DFT results

Ca$_{3}$MgO$_{4}$ [P4/mmm] by B3LYP → calculated max. energy gap near E$_{F}$ 5.852 eV, calculated gap between the highest occupied and lowest unoccupied levels 5.852 eV
CoMo$_{2}$NiRh$_{4}$ [Ima2] by DFT-PBEsol → net magnetic moment μ 0.1 Bohr magnetons per atom
Au4AgCu2Sn5 [P3m1], neutral Au vacancy (site 4 of 4), 36-atom cell by DFT-r2SCAN → mean outward relaxation of the nearest neighbours around the defect -0.102 Å, greatest distance moved by any host atom 0.111 Å
Cd$_{6}$HgS$_{6}$Se [R3m], neutral vacant Cd site (site 4 of 6), 42-atom simulation cell, with respect to the elemental phases by DFT (LDA) (remark: doubtful: it includes the strain energy of another functional's geometry) → formation enthalpy 4.2 eV
Cu2ZnSiSe4 [Pmn21], In substituting for Cu, 1 in 8 by HISS → calculated max. energy gap near E$_{F}$ 1.536 eV, calculated gap between the highest occupied and lowest unoccupied levels 1.536 eV [observed: undoped Cu2ZnSiSe4 (wurtz-stannite, Pmn21): band gap 2.2 eV (indirect, E parallel to c, extrapolated to 0 K)]
Ga$_{3}$Ti$_{12}$Zn [P4/mmm], Ge-on-Ga substitution (site 2 of 2), 1/6 substitution by DFT-HSE06 → near-Fermi-level density of states (DOS, window half-width ≈ 0.4 eV) 0.780 states/eV per atom
MgHgZn2S4 [I-42m], In substituting for Hg, 1 in 4 by DFT-r2SCAN → substitution energy 0.2 eV
BiNiO$_{4}$ [I4$_{1}$md], (110)-oriented surface, d$_{slab}$ = 7.1 Å by DFT-HSE06 (remark: doubtful: it includes the strain energy of another functional's geometry) → E$_{surf}$ 0.8 J/m²
CuSe$_{7}$SiY$_{3}$ [P6$_{3}$], neutral interstitial Se, supercell size: 24 atoms by DFT-r2SCAN → greatest distance moved by any host atom 0.739 Å
KP$_{3}$Zn$_{4}$ [R$\bar{3}$m], Cu-on-Zn substitution (4-fold site), 1/16 substitution by vdW-DF-cx (remark: doubtful: it includes the strain energy of another functional's geometry) → substitution energy 0.3 eV
Sc2IrCu [Fm-3m] by DFT-PBEsol → near-Fermi-level density of states (DOS, window half-width ≈ 0.4 eV) 0.594 states/eV per atom
Li$_{3}$Na$_{5}$ [Im$\bar{3}$m], Bi-on-Na substitution (next to 8 Na), 1/20 substitution by DFT-r2SCAN (remark: doubtful) → lattice parameter along the a axis 7.852 Å, relative change in volume per atom -3.958 %